According to DFT-r2SCAN, the (10-10) face of Ca3 Ga3 Ge2 Mn1 [P-62m] (12.0 Å film) has a net spin moment of 0.4 μ_B/atom.